Simulation summary

Li4CeSc3S8 (#166) | r2SCAN | saturation magnetisation μ_0M_s: 0.038 T | spin polarisation P(EF): 71 %
BaMgGa2Sn2 (#164) | r2SCAN | perceptual lightness L*: 85 | a*: -3 | CIELAB b*: 0.00 | C*: 3
Fe6Ni5Ir (Cmmm) | r2SCAN | average QTAIM charge of Fe: 0.40 e | average QTAIM charge of Ni: -0.27 e | average QTAIM charge of Ir: -1.03 e
Ca3AlO (#221) | r2SCAN | optical dielectric constant (real part, 633 nm): 5.9 | Im(ε) at 633 nm: 5.4
Pd5Sn2 (#72) | r2SCAN | resistivity–mean free path product along the worst axis: 17.8 ×10⁻¹⁶ Ω m²
BiCl3 (#62) | r2SCAN+rVV10 | electron band mass: 0.68 m_e
Rb3Pb2US6 (#12) | r2SCAN+rVV10 | enthalpy of formation: -1.34 eV per atom
Au12Zn3In (P4/mmm) | r2SCAN | 5d orbital population per Au atom (occupied states): 9.8 | occupied Au 5d band centre relative to EF: -4.80 eV | 3d orbital population per Zn atom (occupied states): 10 | occupied Zn 3d band centre relative to EF: -7.87 eV | 5s orbital population per In atom (occupied states): 1.4 | occupied In 5s band centre relative to EF: -6.25 eV